Simulation summary

| compound | case | method | remark | net s spin on the atom (in its PAW sphere) [electrons] |
|---|---|---|---|---|
| low-density non-crystalline InGaZnO4 (mass density 5.53 g/cm³) | H atom (neighbours Zn at 1.80 Å (which has 3 O), In at 1.87 Å (4 O); nearest O at 2.79 and 2.91 Å) at an O vacancy holding one H (charge 0; as H on metal; the missing O was bonded to 2 In and 1 Zn; nearest metals Zn at 1.9 Å, In at 2.2 Å, In at 2.2 Å, In at 3.2 Å and Zn at 3.2 Å) | HSE06 on r2SCAN geometries | a learned potential made the glass; it may ionize in a larger cell; this form is never the stable one in HSE06 | 0.009 |